Simulation summary

| formula | symmetry | case | theory | work function [eV] |
|---|---|---|---|---|
| CoScP (010) surface | Pnma | 5.6 Å slab | r²SCAN+rVV10 | 3.90 |